First-principles data

P on Ge's site next to a vacancy of Ge in diamond-cubic Ge (Fd-3m) (at the measured lattice, charge 0, spin 1/2, about Cs symmetry, nucleus: Ge with 3 Ge at 2.46 to 2.48 Å, with the most spin) was studied in DD-PBE0 on HSE06 geometries (remark: probably depends on the cell's size; sensitive to the k-mesh; rough, as it's sensitive to the k-mesh; the isotropic part lacks core polarization), where its isotropic component of the germanium-73 hyperfine tensor equals -138 MHz and its b(⁷³Ge) (hyperfine tensor with A∥ = a + 2b) equals -11.5 MHz. P on Ge's site next to Y on Ge's site in alpha-quartz GeO2 (P3121) (charge +1, spin 1/2, about C1 symmetry, nucleus: Ge with 4 O at 1.71 to 1.77 Å, 4.04 Å from the atom with the most spin) was studied in PBEsol on HSE06 geometries (remark: a lower, rearranged state exists; the isotropic part lacks core polarization), where its isotropic component of the germanium-73 hyperfine tensor equals 4.28 MHz and its b(⁷³Ge) (hyperfine tensor with A∥ = a + 2b) equals -0.12 MHz.